DFT results

Q: What does DFT-r2SCAN give for Ag4CaIn2Zn (R-3m, #166)?
A: The 4d orbital population per Ag atom (occupied states) is 9.8, the centre of gravity of the occupied Ag 4d states with respect to the Fermi energy is -5.26 eV, the 3d orbital population per Zn atom (occupied states) is 10, the centre of gravity of the occupied Zn 3d states with respect to the Fermi energy is -7.84 eV, the 5s orbital population per In atom (occupied states) is 1.5 and the centre of gravity of the occupied In 5s states with respect to the Fermi energy is -5.79 eV.